Simulation summary

Formula, Symmetry, Case, Theory, Remark, Result
"reaction TiCl4(g) + 8 SiH3Cl(g) → TiSi2(s) + 6 SiCl2(g) + 12 H2(g), per TiCl4 consumed", -, -, ωB97M-V with measured sublimation enthalpies and rev-vdW-DF2's formation energy of the solid, this method missed its lab check, reaction enthalpy at 298 K 6.89 eV
CN at an tellurium site in freestanding monolayer 2H-MoTe2, -, -, HSE, "may be a broken-symmetry spin state; such sites, shapes and spins missed their lab check", net spin moment (charge 0) 1 μB; net spin moment (charge -2) 1 μB
gas-phase IrH(PF3)2⁺ production via e⁻ + IrH(PF3)3 → IrH(PF3)2⁺ + PF3 + 2e⁻, -, -, B2GP-PLYP-D3(BJ)//ωB97X-D3(BJ), not checked against measurements, thermochemical threshold energy at 0 K 10.46 eV
"Si(001)-(2×1):H surface with SB steps of the nonrebonded type, bare only at the reaction site", -, "reaction BH3(g) → BH2* + H* (dissociative adsorption) at two neighbouring atoms of a step's edge (bare Si and bare Si), 4.73 nm² cell", rev-vdW-DF2//r2SCAN+rVV10, not checked against measurements, adsorption energy before reaction (negative if bound) -1.25 eV; reaction energy (from the separated reactants to the product) -2.07 eV
reaction Ru(EtCp)(dmpd)* → Ru(CH3C(CH)CHC(CH2)CH3)(EtCp)* + H* on Ru(0001) precovered with 3.8 NH per nm², -, "1.59 nm² cell, dmpd: 2,4-dimethylpentadienyl", harmonic transition-state theory on optB88-vdW//rev-vdW-DF2, "the same calculation in rev-vdW-DF2 missed its lab check on clean surfaces' barriers; any barrier to entering the layer is left out; may be too fast, as any rise to the separated fragments isn't counted", "log10 of the reaction probability per collision from the gas (300 °C, if the layer doesn't block it) -2.5"
low-k organosilicate glass (SiCOH) with a 2:3 CH3:Si ratio (Si27C18O45H54 supercell), -, "reaction Si-O + HBr → Si-Br + H-O of one molecule with one Si-O bond, at one 1.63 Å bond picked for a low transition state, with the attacked Si bonded to 3 O and 1 C, and the leaving O to 2 Si at an angle of 140° to the bond", transition-state theory on r2SCAN+rVV10, "not checked against measurements; the glass is a bond-switching model; rough, as the saddle's unstable mode wasn't resolved; no tunnelling or back reaction", "log10 of the prefactor in s⁻¹ (including the zero-point term, 25 °C) 10.2; log10 of the rate constant in s⁻¹ (once the molecule is beside the bond, 400 °C) 2.0; log10 of the rate per bond in s⁻¹ (in equilibrium with the gas at 1 bar, 400 °C) -2.2; log10 of the prefactor in s⁻¹ (including the zero-point term, 400 °C) 10.9; log10 of the rate constant in s⁻¹ (once the molecule is beside the bond, 900 °C) 6.0; log10 of the rate per bond in s⁻¹ (in equilibrium with the gas at 1 bar, 900 °C) 0.9"
gaseous RuOI, -, name: iodooxoruthenium, PBE0-D3(BJ)//ωB97X-D3(BJ), not checked against measurements; a ground state's spin is unsure; lacks the spin-orbit correction, vertical ionization energy 9.11 eV
"MFM capacitor at V = 0 (film: Pca21 ZrO2 (001), both electrodes: TaC (111) with Ta termination)", -, "8 cation planes thick, rock-salt TaC strained to fit the film, abrupt single-domain model, polarization counted from cubic fluorite", r2SCAN+rVV10, not checked against measurements, out-of-plane polarization in the film's middle as a share of the bulk's 113 %
a-InZnO (In:Zn = 1:3), -, "O atom (bonded to 1 In and 3 Zn; 3.60 Å from the defect) at an O vacancy holding one H (charge -1; as H on metal; the missing O was bonded to 1 In and 3 Zn; nearest metals Zn at 1.5 Å, Zn at 2.0 Å, Zn at 2.1 Å, In at 2.1 Å and In at 3.5 Å)", HSE06 on r2SCAN geometries, "such values missed their lab check; a learned potential made the glass; it may ionize in a larger cell; metals trap two of the electrons, and in HSE06 such forms are almost never as stable as charge +1", quadrupole coupling C_Q of ¹⁷O 2.33 MHz
W(110) at a terrace loading of 8.0 F/nm², -, "etch step *WF4 + *F → WF5(g) (the W is an adatom, and takes F from the terrace), 1.13 nm² cell", RPBE//r2SCAN+rVV10, not checked against measurements; a higher saddle may lie on the way; the open-shell product is less sure, "overall barrier (largest rise from any state to a later one, desorption included) 2.07 eV"
low-density a-InGaZnO4 (ρ = 5.24 g/cm³), -, "O atom (bonded to 2 In, 1 Ga and 1 Zn; 2.61 Å from the defect) at an O vacancy holding one H (charge -1; as H on metal; the missing O was bonded to 2 In and 2 Zn; nearest metals In at 1.7 Å, Zn at 1.8 Å, In at 2.1 Å, Zn at 2.3 Å and Ga at 3.4 Å)", r²SCAN, "such values missed their lab check; a learned potential made the glass; it may ionize in a larger cell; metals trap two of the electrons, and in HSE06 such forms are almost never as stable as charge +1", quadrupole coupling C_Q of ¹⁷O -3.17 MHz; field-gradient asymmetry η 0.41
Si3N4 with an amorphous structure, -, "reaction Si-N + NH3 → Si-NH2 + H-N of one molecule with one Si-N bond, at one 1.8 Å bond picked for a low transition state, with the attacked Si bonded to 4 N, and the leaving N to 3 Si at angles of 114° and 115° to the bond", r2SCAN on r2SCAN+rVV10 geometries, not checked against measurements; a learned potential made the glass; other bonds change too, energy of the molecule beside the bond before it reacts (relative to the free gas and the empty glass) -0.40 eV
the gas-phase dissociation MoBr2 → MoBr + Br, -, -, B2GP-PLYP-D3(BJ)//ωB97X-D3(BJ), not checked against measurements, bond dissociation energy at 0 K 3.36 eV
H2PO4⁻-assisted hydrolysis of the Si–N bond in Si(NH2)3-N(SiH3)2 (a silicon nitride cluster model) in aqueous solution, -, "3 further explicit waters, etchant at 1 mol/L, associative path", r2SCAN-D4/SMD//B3LYP-D4, "this method missed its lab check; probably overstates the barrier, as another protonated group would leave first; a lower path may exist; ωB97M-V's Si-N barriers are far below those from measured etch rates", "Gibbs energy barrier at 25 °C (largest rise from the reactants or any minimum reached first, even off the path) 123.4 kJ/mol; log10 of the Eyring rate per bond in s⁻¹ (25 °C, 1 mol/L of etchant) -8.8"
CH3N* → CH2N* + H* on N/Ti-terminated TiN(100), -, -, RPBE//rev-vdW-DF2, not checked against measurements, reaction energy (each species adsorbed separately) 0.93 eV
gas-phase reaction MoCl5 + HOSiH2OSiH2OH → Mo(OSiH2OSiH2OH)Cl4 + HCl, -, path: proton relay through the neighboring OH; second reactant: a molecular model of a pair of neighbouring silanols; surface modeled: silica, ωB97M-V//ωB97X-D3(BJ), -, Eckart tunneling factor at the highest transition state (100 °C) 1; Eckart tunneling factor at the highest transition state (200 °C) 1; Eckart tunneling factor at the highest transition state (300 °C) 1; Eckart tunneling factor at the highest transition state (400 °C) 1
gas-phase reaction WO2(OMe)2 → WO2(OMe) + OMe, -, -, r2SCAN-D4//PBE0-D3(BJ), not checked against measurements, bond dissociation enthalpy at 298 K 433.0 kJ/mol
GaAs, -, "hydrogen-vacancy pair (H_{i}–V_{As}), charge +1, spin 1/2, about Cs symmetry, nucleus: Ga with 1 H at 1.60 Å and 3 As at 2.45 to 2.46 Å, 3.94 Å from the atom with the most spin", r2SCAN on HSE06 geometries, this charge is never the stable one; the isotropic part lacks core polarization; in a test radical the isotropic part was over 25% off the all-electron value, isotropic ⁶⁹Ga hyperfine coupling a 388 MHz; axial ⁶⁹Ga hyperfine coupling b (A∥ = a + 2b) 13.1 MHz
"initially bare Si0.5Ge0.5(100), with buckled dimers (p(2×2)), after adsorbing 3.3 Br per nm²", -, "removal of one surface atom as SiBr(g), 1.23 nm² cell", HSE06//r2SCAN+rVV10, not checked against measurements; an upper bound; one random arrangement of the alloy, "removal energy (at the easiest site found, with any ligands taken from the surface) 4.57 eV"
MgO, Fm-3m, "interstitial O, charge +1, spin 1/2, about C2h symmetry, nucleus: O with 6 Mg at 2.10 to 2.13 Å, 2.58 Å from the atom with the most spin, mean of 4 alike", r2SCAN on HSE06 geometries, in a test radical the isotropic part was over 25% off the all-electron value, isotropic ¹⁷O hyperfine coupling a -6.94 MHz; axial ¹⁷O hyperfine coupling b (A∥ = a + 2b) -7.44 MHz
amorphous 1:3:2 indium-gallium-zinc oxide, -, "O atom (bonded to 2 Ga and 1 Zn; 3.29 Å from the defect) at interstitial H (charge +1; as a hydroxyl; nearest metals Zn at 2.4 Å, Zn at 2.5 Å, Ga at 2.6 Å, Zn at 2.7 Å and In at 2.7 Å)", r²SCAN, "such values missed their lab check; a learned potential made the glass; the sign means little, as η is near 1", quadrupole coupling C_Q of ¹⁷O -5.06 MHz; field-gradient asymmetry η 0.95
the gas-phase reaction HfCl3(OiPr) → HfHCl3 + Me2CO, -, -, PBE0-D3(BJ), not checked against measurements, reaction enthalpy at 298 K 257.1 kJ/mol; reaction entropy at 298 K and 1 bar 162 J/(mol K)
Al-doped tetragonal (P42/nmc) HfO2 with Al on 6.25% of cation sites and compensating vacancies on 1.56% of O sites, -, "clamped to the polar phase's (111) plane at -3% biaxial strain, in its own lowest orientation, one quasi-random Hf30Al2O63 cell", r2SCAN+rVV10, "the tetragonal cell is distorted, and is tetragonal only on average", mean Born effective charge of Al 3.14 e; mean Born effective charge of Hf 5.09 e; mean Born effective charge of O -2.52 e
Al(Me-amd) adsorbed on Al-terminated θ-CuAl2(001) precovered with 8.2 N per nm², -, "1.46 nm² cell, Me-amd: N,N'-dimethylacetamidinate", rev-vdW-DF2, the surface itself rearranges; the search may have missed a lower arrangement of the layer; may include a further rebuilding of the surface, shortest bond from adsorbate Al to surface Al 2.63 Å; longest Al-N bond length within the adsorbate 1.91 Å; longest C-N bond length within the adsorbate 1.45 Å; Al-C bond length within the adsorbate 2.31 Å; C-C bond length within the adsorbate 1.49 Å
gaseous AuMe3⁺, -, "doublet, cation of: trimethylgold", ωB97X-D3(BJ), -, Hirshfeld charge on the Au atom 0.58 e; least positive Hirshfeld charge on one methyl ligand 0.14 e; most positive Hirshfeld charge on one methyl ligand 0.15 e; Hirshfeld spin population on the Au atom 0.13; lowest Hirshfeld spin population on one methyl ligand -0.04; highest Hirshfeld spin population on one methyl ligand 0.45
reaction Ti(CH3)Cl3* + Al* → Ti(CH3)Cl2* + AlCl* on Al-terminated γ-TiAl(110), -, -, rev-vdW-DF2, -, Ti-Cl distance in the transition state (breaking bond) 2.74 Å; Cl-Al distance in the transition state (forming bond) 2.52 Å; magnitude of the transition state's imaginary frequency (rigid slab) 68 cm-1; net Bader charge on the adsorbate in the transition state -1.77 e; zero-point correction to the forward barrier -0.01 eV
gaseous IrOI⁻, -, "doublet, anion of: iodooxoiridium", ωB97X-D3(BJ), a ground state's spin is unsure, harmonic wavenumber (mode 1 of 3 in ascending order) 103 cm-1; harmonic wavenumber (mode 2 of 3 in ascending order) 199 cm-1; harmonic wavenumber (mode 3 of 3 in ascending order) 950 cm-1
Ta adatom on CuAl2-structured Ta2Si(211) with Si termination, -, ideal cut, r²SCAN, "not checked against measurements; its lowest form is Ta on Si's site plus Si adatom; may include the magnetism of the slab's underside; another, rearranged cut of this plane is lower; this ideal face wouldn't be stable in equilibrium", Vineyard attempt frequency (along [-111]) 13 THz; magnitude of the saddle's imaginary frequency (along [-111]) 0.8 THz
precursor complex in the gas-phase ligand metathesis of NbF5 with SiH2Cl2 giving NbHF4 and SiHCl2F, -, singlet, ωB97X-D3(BJ), -, Si-F distance (bond that the reaction forms) 2.81 Å; Si-F Mayer bond order (bond that the reaction forms) 0.04
reaction CF2ClBr(g) + e⁻ → CF2Br⁻(g) + Cl(g), -, -, B2GP-PLYP-D3(BJ)//ωB97X-D3(BJ), not checked against measurements, thermochemical threshold energy at 0 K 1.12 eV
Zn11Y3, Immm, "r2SCAN structure, axes a < b < c", r²SCAN, -, ballistic conductance per area (across the (001) plane) 0.410 ×10¹⁵ S/m²; ballistic conductance per area (across the (100) plane) 0.570 ×10¹⁵ S/m²; ballistic conductance per area (across the (010) plane) 0.386 ×10¹⁵ S/m²; ballistic conductance per area (across the (110) plane) 0.547 ×10¹⁵ S/m²; ballistic conductance per area (across the (101) plane) 0.560 ×10¹⁵ S/m²; ballistic conductance per area (across the (011) plane) 0.410 ×10¹⁵ S/m²
acid hydrolysis of the Si–O bond in the SiO2 cluster model SiF3-OSi(OSiH3)3 by aqueous H3O⁺, -, "3 further explicit waters, etchant at 1 mol/L, associative path", PBE0-D3(BJ)/SMD//B3LYP-D4, "this method missed its lab check; probably too high, as the hydronium must stay beside the bond", "Gibbs energy of the fourth transition state relative to the separated reactants (Si-O breaks, 25 °C) 67.9 kJ/mol; Gibbs energy of the product complex relative to the separated reactants (25 °C) 47.9 kJ/mol"